Computed values

Task: estimate the transition-state theory on rev-vdW-DF2//r2SCAN+rVV10 (no better than guessing on published processes) result for the initial uptake of tricarbonyl(trimethylenemethane)ruthenium with no inhibitor on Cu(100), with half a layer of Cl in fourfold hollows (c(2×2)) versus amorphous SiO2 with 4.1 OH per nm² (precursor gas at 10 Pa) (remark: this method missed its lab check on sticking probabilities; first steps on ideal surfaces, not a film's selectivity; one patch of a glass that a learned potential made; the limits are for a further step that takes 1 s or no time; the reference surface relaxed to a lower form; the slab has a lower form; this approach missed its lab check on selectivity; uptake on Cl-covered Cu may be too high).
Answer: lower limit of log10 of the uptake rate on Cl-covered Cu over that on SiO2 (250 °C) -12.4, lower limit of log10 of the uptake rate on Cl-covered Cu over that on SiO2 (350 °C) -10.1, upper limit of log10 of the uptake rate on Cl-covered Cu over that on SiO2 (250 °C) -10.0 and upper limit of log10 of the uptake rate on Cl-covered Cu over that on SiO2 (350 °C) -6.1